DFT results

At the WC level, TaN in I41md, no. 109 shows a calculated band gap of 0.54 eV. In experiments on TaN (ε, hexagonal, P-62m), the band gap is 0 eV (a metal, no gap).
According to HISS, CaLa3Pd2Zn4 in C2, no. 5 has a V/N of 23.3 Å³ per atom.
At the r2SCAN level, CaYPdAg in F-43m, no. 216 shows an electron-phonon resistivity at 300 K of 11.4 μΩ cm.
At the PBEsol level, InTi3Ag2 in P4/mmm, no. 123 shows a V/N of 17.1 Å³ per atom.